Computed values

Os4Ta3Li (I4/mmm) was studied in r²SCAN, where its modulus of elasticity in shear equals 145 GPa and its Young's modulus equals 370 GPa.
Within r²SCAN, Co7Ti4Ge (P-3m1) is found to have a modulus of elasticity in shear of 60 GPa and a Young's modulus of 161 GPa.